Calculated properties

Mo2Se3Te, neutral Se-on-Te antisite in a sheet, 36-atom cell | HSE12s (remark: doubtful) | electron affinity 4.1 eV
As₂Se₃ (P3̄m1), two-dimensional structure, 2-layer | PBEsol+D3(BJ) | electron affinity 4.5 eV
PtHfS₃Se (Pm), two-dimensional structure, 2-layer | rVV10 (remark: doubtful) | electron affinity 5.7 eV
scheelite-type TcKO₄(001) surface, slab thickness = 6.3 Å | DFT (LDA) | electron affinity 4.2 eV
ZnLiKTe₂(100) surface (I4̄m2), slab thickness = 13.0 Å | HSEsol | electron affinity 2.7 eV
GaIn₂AsSb₂(100) surface (I4̄m2), slab thickness = 4.4 Å | mBEEF | electron affinity 4.1 eV
Sr₂NF(001) surface (Fd3̄m), slab thickness = 7.9 Å | hybrid DFT (HSE06) | electron affinity 1.3 eV
SnPbTe₂, (112̄0) slab, t_film ≈ 9 Å, surface ∥ parent {110}_cubic | rev-vdW-DF2 | electron affinity 4.0 eV
ferruccite (NaBF₄) (Cmcm), (100) surface plane, slab thickness = 10.2 Å | DFT (r2SCAN) | electron affinity 1.0 eV
Sn2PtSe6 (P-31m), sheet, 4 layers | vdW-DF2 | electron affinity 5.0 eV
Ba3ZnN2O (P4/mmm), (110) surface, 11.5 Å film | DFT (r2SCAN) | electron affinity 1.7 eV
GaAuAg₂F₆(010) surface (C2/m), slab thickness = 17.1 Å | HISS | electron affinity 4.1 eV
La₂MgSiO₆(100) surface (I4/m), slab thickness = 10.7 Å | PBEsol+D3(BJ) | electron affinity 2.4 eV
CsIBr₂(112̄0) surface (R3̄m), slab thickness = 12.8 Å | DFT-PBEsol | electron affinity 4.0 eV
NiV2O6 (C2/c), (001) surface, 10.6 Å film | mBEEF | electron affinity 6.5 eV
In₅PAs₃Sb(010) surface (Imm2), slab thickness = 8.7 Å | DFT (r2SCAN) | electron affinity 3.9 eV
Ga₂STe₂(100) surface (Imm2), slab thickness = 10.3 Å | DFT (r2SCAN) | electron affinity 3.8 eV
ZnCdS₂(010) surface (Cm), slab thickness = 9.8 Å | PBEsol+D3 | electron affinity 3.9 eV
AgYS₂(100) surface (P2/m), slab thickness = 6.5 Å | hybrid DFT (HSE06) | electron affinity 2.5 eV
BaCoO2 (P3121), (10-10) surface, 11.5 Å film | hybrid DFT (HSE06) | electron affinity 1.6 eV
Ag₂SiSe₃(010) surface (P2₁/c), slab thickness = 10.3 Å | N12 | electron affinity 3.6 eV
BaCaAsF (P4/nmm), (100) surface, 9.4 Å film | hybrid DFT (HSE06) | electron affinity 1.8 eV
PdRb₂F₃Br(110) surface (Amm2), slab thickness = 3.6 Å | r2SCAN+rVV10 (remark: doubtful: the cells may differ in a second way, such as a distortion that only some of them made, so their differences needn't come from the stated change) | electron affinity 2.9 eV
K₂Po(111) surface (Fm3̄m), slab thickness = 4.8 Å | DFT (r2SCAN) | electron affinity 1.4 eV